Within DFT-HSE06, Cl on O's site in anhydrite (CaSO4) (space group Cmcm) (site 8g at 0.17 0.51 0.25) is found to have a trap level E<sub>t</sub> − E<sub>v</sub> (+1/-1) of 3.74 eV and a trap depth E<sub>c</sub> − E<sub>t</sub> (+1/-1) of 4.35 eV.

Cu<sub>3</sub>VTe<sub>3</sub>Se (10-11) (space group R3m) (terminated by half a plane of Cu, with 2 Te beneath, from the bulk band edges) was studied in DFT-HSE06, where its E<sub>vac</sub> − E<sub>CBM</sub> equals 3.35 eV.

Ruddlesden–Popper La<sub>4</sub>Co<sub>3</sub>O<sub>10</sub> (space group P2<sub>1</sub>/c) was studied in DFT-r2SCAN, where its E<sub>f</sub> equals -2.73 eV per atom.

A substitutional F impurity at the O site (F<sub>O</sub>) in monoclinic BiScO<sub>3</sub> (site 8f at 0.15 0.03 0.83) was studied in r2SCAN with HSE06 band edges, where its spectral width of the emission at T = 300 K (h⁺ capture, initial q = 0) equals 0.74 eV.

Interstitial La (La<sub>i</sub>) in LaY<sub>3</sub>O<sub>6</sub> (lanthanum yttrium oxide) (space group C2) was studied in DFT-HSE06, where its trap level E<sub>t</sub> − E<sub>v</sub> (+3/+2) equals 3.78 eV, its trap depth E<sub>c</sub> − E<sub>t</sub> (+3/+2) equals 1.41 eV, its trap level E<sub>t</sub> − E<sub>v</sub> (+2/+1) equals 4.32 eV, its trap depth E<sub>c</sub> − E<sub>t</sub> (+2/+1) equals 0.87 eV, its trap level E<sub>t</sub> − E<sub>v</sub> (+1/0) equals 4.41 eV and its trap depth E<sub>c</sub> − E<sub>t</sub> (+1/0) equals 0.78 eV.

Within r2SCAN+rVV10, ordered AgGaTe<sub>1.5</sub>S<sub>0.5</sub> (001) (space group C2) (Te-terminated, with Ga beneath, from the bulk band edges) is found to have an E<sub>vac</sub> − E<sub>CBM</sub> of 4.44 eV.

Within DFT-r2SCAN, the random-alloy phase of Ca<sub>3</sub>Ge<sub>0.381</sub>Sn<sub>0.619</sub>O (space group Pm-3m) is found to have an E<sub>f</sub> of -1.78 eV per atom.

The O vacancy (V<sub>O</sub>) in RbBiCr<sub>4</sub>O<sub>14</sub> (rubidium bismuth chromium oxide) (space group P2<sub>1</sub>/c) (site 4e at 0.13 0.22 0.87, in equilibrium with the phases into which the crystal would decompose) was studied in r2SCAN with HSE06 band edges (remark: further charges may be stable), where its defect formation energy with E<sub>F</sub> halfway between the VBM and CBM equals 0.95 eV.

Within DFT-r2SCAN, La<sub>5</sub>O<sub>2</sub>NS<sub>4</sub> (010) (space group C2/m) (La<sub>5</sub>O<sub>2</sub>NS<sub>4</sub>-terminated, with La<sub>5</sub>O<sub>2</sub>NS<sub>4</sub> beneath) is found to have a surface energy per unit area of 0.95 J/m^2.

The (001) surface of Mg2NiTa2O8 (space group C2/c) (ending in half a plane of O over O, half a plane of O and O, from the bulk band edges) was studied in r2SCAN+U, where its E<sub>vac</sub> − E<sub>CBM</sub> equals 3.35 eV.

Within r2SCAN+rVV10 with HSE06 band edges, a Se-on-Te antisite defect (Se<sub>Te</sub>) in ZnIn<sub>2</sub>TeSe<sub>3</sub> (space group P1) (in the growth that favours it most) is found to have a defect formation energy with E<sub>F</sub> halfway between the VBM and CBM of -0.02 eV.

Within r2SCAN with HSE06 band edges, interstitial Ca (Ca<sub>i</sub>) in α-CaH<sub>2</sub> is found to have an unpaired-spin count for q = +2 of 0.00 and an unpaired-spin count for q = +1 of 1.

The (101) surface of YRh4B4 (space group P42/nmc) (ending in half a plane of Y over B) was studied in DFT-r2SCAN, where its Y surface-atom displacement along the outward normal, referenced to the slab center equals -0.16 Å.

A substitutional N impurity at the O site (N<sub>O</sub>) in α-quartz GeO<sub>2</sub> was studied in DFT-r2SCAN, where its trap level E<sub>t</sub> − E<sub>v</sub> (+1/0) equals 0.58 eV and its trap level E<sub>t</sub> − E<sub>v</sub> (0/-1) equals 2.62 eV.

Within DFT-r2SCAN, intermetallic Rh<sub>2</sub>CoSn (101) (space group I4/mmm) (terminated by half a plane of Sn, with Rh beneath) is found to have an on-site magnetic moment μ of the outermost Rh atoms of 0.41 Bohr magnetons and an on-site magnetic moment μ of the outermost Co atoms of 2.24 Bohr magnetons.

Within r2SCAN with HSE06 band edges, a substitutional Be impurity at the Al site (Be<sub>Al</sub>) in SrAlF<sub>5</sub> (strontium aluminum fluoride) (space group P2<sub>1</sub>/c) (site 4e at 0.3 0.21 0.66) is found to have a trap level E<sub>t</sub> − E<sub>v</sub> (+1/0) of 1.21 eV, a trap depth E<sub>c</sub> − E<sub>t</sub> (+1/0) of 8.61 eV, a trap level E<sub>t</sub> − E<sub>v</sub> (0/-1) of 1.85 eV and a trap depth E<sub>c</sub> − E<sub>t</sub> (0/-1) of 7.97 eV.